According to r2SCAN on HSE06 geometries, Ru in an interstitial position in Si (charge 0, spin 1, about Td symmetry, nucleus: Si with 4 Si at 2.33 to 2.39 Å and 1 Ru at 2.44 Å, 2.44 Å from the atom with the most spin, mean of 4 alike) (remark: the isotropic part lacks core polarization) has an isotropic ²⁹Si hyperfine coupling a of -16.8 MHz and an axial ²⁹Si hyperfine coupling b (A∥ = a + 2b) of 4.46 MHz.
At the PBEsol on HSE06 geometries level, the vacancy-C pair (V(Al)–C(Al)) in corundum (Al₂O₃) (defect charge +3, electron spin 5/2, point symmetry ~C1) shows a net spin on all the Al atoms of -0.04 electrons, a net spin on all the C atoms of 0.00 electrons and a net spin on all the O atoms of 5.04 electrons.